Task: estimate the r²SCAN result for zinc on a lattice site (Zn_C) in cubic C in Fd-3m, cubic (+1 charge state with 3 unpaired e⁻).
Answer: isotropic on-site force constant of Zn 29.8 eV/Å²